First-principles data

compound & space group & case & method & remark & defect formation enthalpy ΔH$_{f}$ [eV] \\
\hline
ZrFe$_{5}$Ga$_{7}$ & Cm & neutral missing iron atom (V$_{Fe}$) (next to 3 Fe and 7 Ga), vs. pure elements, 26 atoms/cell & HSE06 & doubtful: it includes the strain energy of another functional's geometry & 1.07 \\
Ta2Mo2CN3 & P3m1 & neutral Ta-on-Mo antisite (next to 3 C and 3 N), 32-atom cell, from the pure elements & PBEsol & - & -0.74 \\
Ti4AgAl5 & P4/mmm & neutral Ti vacancy (site 2 of 2), 40-atom cell, from the pure elements & r2SCAN+SOC & - & 1.90 \\
Ru$_{2}$Co$_{3}$NiAl$_{6}$ & Pmmm & neutral nickel-on-ruthenium antisite (Ni$_{Ru}$), vs. pure elements, 24 atoms/cell & r2SCAN & - & 0.16 \\
Hf3NbV8 & Cm & neutral Hf vacancy (next to 3 Hf, 1 Nb and 12 V), 36-atom cell, from the pure elements & HSE06 & doubtful: it includes the strain energy of another functional's geometry & 2.84 \\
Ti3Nb3Al10 & Cmmm & neutral Al vacancy (next to 6 Al, 2 Nb and 4 Ti), 32-atom cell, from the pure elements & LDA & doubtful: it includes the strain energy of another functional's geometry & 2.64 \\
Sc4Ga3Si & Pmm2 & neutral Sc vacancy (next to 3 Ga and 4 Si), 32-atom cell, from the pure elements & PET-OMat-S (machine-learned potential) & - & 3.22 \\
MgFePO$_{5}$ & P1 & neutral hydrogen interstitial (H$_{i}$), vs. pure elements, 32 atoms/cell & PBEsol & doubtful: it relaxed to a cell whose proportions differ from the given one's by over 8% & -0.49 \\
Na$_{2}$FeSe$_{2}$ & Ibam & neutral missing sodium atom (V$_{Na}$), vs. pure elements, 30 atoms/cell & PBEsol & not the ground state & 1.80 \\
Y$_{5}$Ir$_{3}$ & Cc & neutral missing iridium atom (V$_{Ir}$) (10-fold site), Y-rich limit, 32-atom supercell & PBEsol & - & 0.69 \\
Y$_{2}$Ni$_{4}$CuP$_{3}$ & P$\bar{4}$m2 & neutral missing phosphorus atom (V$_{P}$) (4-fold site), vs. pure elements, 40 atoms/cell & r2SCAN+rVV10 & doubtful: it includes the strain energy of another functional's geometry & 3.96 \\
TiTaCo$_{2}$Al$_{4}$ & P4mm & neutral missing titanium atom (V$_{Ti}$), vs. pure elements, 32 atoms/cell & PBEsol & - & 2.99 \\